ZnSnF6 in R-3 was studied in HSE06 hybrid DFT, where its calculated band gap equals 6.37 eV.
orthorhombic O2Sn in Pnma, orthorhombic was studied in r2SCAN+rVV10, where its magnetization M equals 0.00 μB per atom.
orthorhombic La2Ni2Yb in Cmmm, orthorhombic was studied in r2SCAN meta-GGA, where its crystal density equals 7.41 g/cc, its energy above the convex hull of competing phases equals 14 meV/atom, its cohesive energy of the solid equals 4.06 eV per atom and its density of states at the Fermi energy equals 0.89 per eV per atom.
Within r2SCAN meta-GGA, rhombohedral BiCs3S4 in R3c, rhombohedral is found to have a crystal density of 3.99 g/cc, an energy above the convex hull of competing phases of 91 meV/atom and a cohesive energy of the solid of 2.96 eV per atom.
Within PBEsol, Reuss's bound at 300 K, NaHoGa4 in P-6m2 is found to have a BR (300 K, PBEsol) of 55 GPa.
Within r2SCAN meta-GGA, Li2Pt3 in R-3m is found to have a r2SCAN resistivity of a square wire of width 8 nm at 300 K of 7.3 μΩ·cm.
Within r2SCAN+rVV10, trigonal Li3NNa in P3m1, trigonal is found to have an energy width ΔE of the transparent range above the lowest plasmon resonance of 0.00 eV, a hyperbolic bandwidth of 0.88 eV, a C* (CIE L*C*h) of 16, a lightness index L* of 67, an a* (redness/greenness) of -14 and a CIELAB b* of -8.
monoclinic Na2O3Sn2 in C2, monoclinic was studied in r2SCAN meta-GGA, where its electronic part of the relative permittivity (εel) equals 4.91, its lowest optical phonon frequency equals -85 cm-1 and its highest zone-centre phonon wavenumber with the longitudinal-optical (LO) correction equals 694 cm-1.